Crystal; Symmetry; Method; Minimum optical phonon frequency ω_min at the Γ point (imaginary modes negative) [cm⁻¹]; Electron-phonon coupling parameter; 300 K electron mean free path [nm]
orthorhombic WMoRuPt; Pmmm, orthorhombic; PBEsol; 116.2; 0.456; 8.812